Computed values

thermal atomic layer deposition of HfSi on Si-terminated HfSi(210) (cell setting b < c < a) using HfI4 followed by Si2Cl6 and then H2, doses: 10 Pa for 2 s then 100 Pa for 10 s then 100 Pa for 10 s, with 5 s purges / a mean-field microkinetic model on RPBE//rev-vdW-DF2 (worse than guessing on published processes) (remark: this model missed its lab check; some by-products' volatility is assumed; no growth of HfSi; that may be false, as this functional puts deposition too far uphill) / net Hf atom uptake per ALD cycle at 100 °C: 0.00 atoms/nm² / net Si atom uptake per ALD cycle at 100 °C: 0.00 atoms/nm² / net Hf atom uptake per ALD cycle at 200 °C: 0.00 atoms/nm² / net Si atom uptake per ALD cycle at 200 °C: 0.00 atoms/nm² / net Hf atom uptake per ALD cycle at 300 °C: 0.00 atoms/nm² / net Si atom uptake per ALD cycle at 300 °C: 0.00 atoms/nm²